Calculated properties

transition-state theory on ωB97M-V//r²SCAN+rVV10 gives H2O adsorbed on a full inhibitor layer of pyrrole (bound by pyrrole + OH* → C4H4N* + H2O; 3.3 per nm²) on OH-terminated amorphous HfO<sub>2</sub> (6.7 OH nm⁻²) (supercell area of 1.19 nm²) (remark: r2SCAN+rVV10 missed its lab check on layers' densities and losses; one patch of a glass that a learned potential made) a molecular desorption activation energy from the local Arrhenius slope at 250 °C of 0.99 eV, a log10[k<sub>des</sub>,mol (s⁻¹)] at 150 °C of 4.5, a log10[k<sub>des</sub>,mol (s⁻¹)] at 250 °C of 6.8, a log10[k<sub>des</sub>,mol (s⁻¹)] at 350 °C of 8.3 and a log10[k<sub>des</sub>,mol (s⁻¹)] at 450 °C of 9.4.
transition-state theory on r²SCAN+rVV10 gives phenylphosphonic acid adsorbed on methylated amorphous SiO<sub>2</sub> with 2.8 Si-CH<sub>3</sub>/nm² and 1.4 OH/nm² (model of SiOCH) (supercell area of 1.45 nm²) (remark: not checked against measurements; one patch of a glass that a learned potential made; the slab may have a lower form) a molecular desorption activation energy from the local Arrhenius slope at 250 °C of 1.34 eV, a log10 of the pre-exponential factor for molecular desorption in s⁻¹ at 250 °C of 19.3, a log10[k<sub>des</sub>,mol (s⁻¹)] at 150 °C of 3.3, a log10[k<sub>des</sub>,mol (s⁻¹)] at 250 °C of 6.3, a log10[k<sub>des</sub>,mol (s⁻¹)] at 350 °C of 8.4 and a log10[k<sub>des</sub>,mol (s⁻¹)] at 450 °C of 9.9.
transition-state theory on rev-vdW-DF2//r²SCAN+rVV10 predicts that TiCl4 adsorbed on a full inhibitor layer of acetylacetone (enol) (bound by Hacac → C5H7O2* + ½ H2; 2.5 per nm²), less one molecule per cell, on bare Ru(0001) (1.57 nm² cell) (remark: not checked against measurements; with estimated vibrations) has a molecular desorption activation energy from the local Arrhenius slope at 250 °C of 1.08 eV, a log10[k<sub>des</sub>,mol (s⁻¹)] at 150 °C of 4.7, a log10[k<sub>des</sub>,mol (s⁻¹)] at 250 °C of 7.1 and a log10[k<sub>des</sub>,mol (s⁻¹)] at 350 °C of 8.8.
transition-state theory on rev-vdW-DF2//r²SCAN+rVV10 predicts that bis(ethylcyclopentadienyl)ruthenium adsorbed on a full inhibitor layer of pivalic acid (bound by tBuCOOH + NH2* → C5H9O2* + NH3; 3.4 per nm²), less one molecule per cell, on NH<sub>2</sub>/NH-terminated amorphous Si<sub>3</sub>N<sub>4</sub> (4.3 NH<sub>2</sub>/nm², 4.3 NH/nm²) (supercell area of 1.16 nm²) (remark: not checked against measurements; one patch of a glass that a learned potential made; the slab has a lower form; with estimated vibrations) has a molecular desorption activation energy from the local Arrhenius slope at 250 °C of 0.63 eV, a log10[k<sub>des</sub>,mol (s⁻¹)] at 150 °C of 10.8 and a log10[k<sub>des</sub>,mol (s⁻¹)] at 250 °C of 12.2.